First-principles data

Si dangling bond (backed by three O) near the interface of SiO2 on Si(001) under 1.5% biaxial compression, 3.6 Å into the amorphous SiO2 from interface 2, total charge 0, reaction: Si• + H2 → Si-H + H by r2SCAN + transition-state theory with a kT/h prefactor (remark: one path at one site in one model; the same calculation in HSE06 missed its lab check) => log10 of the forward rate constant (s⁻¹) from the ZPE-corrected barrier at 125 °C 8.6, log10 of the forward rate constant (s⁻¹) from the ZPE-corrected barrier at 400 °C 10.6
an N dangling bond (backed by two Si) near the interface of Si3N4 on the polar faces of Al0.25Ga0.75N, 2.4 Å into the amorphous Si3N4 from interface 2, the N face, (000-1), of Al0.25Ga0.75N against Si3N4, total charge 0, reaction: N-H + H′2 → N-H′ + HH′ by r2SCAN + transition-state theory with a kT/h prefactor (remark: one path at one site in one model; an end point may not be fully relaxed; more than one step, with one saddle converged; not checked against measurements) => log10 of the forward rate constant (s⁻¹) from the ZPE-corrected barrier at 125 °C -1.4, log10 of the forward rate constant (s⁻¹) from the ZPE-corrected barrier at 400 °C 4.6